Computed values

* trigonal Au1 Rh1 Sn2 [P-3m1], Ru-on-Rh substitution, on 1 of 9 sublattice sites: MS-PBEl DOS within ~0.4 eV of EF 0.454 states/eV per atom
* orthorhombic Ge1 La3 S2 [Immm]: MACE-MPA-0 (machine-learned potential) volume 27 Å³ per atom
* In1 Pt1 Rh1 Sc1, (100) slab, ≈11-Å-thick layer: BEEF-vdW calculated electronic band gap 0.0 eV
* trigonal Ge1 I2 [P-3m1], isolated sheet, 1-layer-thick film: HSE12s ionization potential 6.4 eV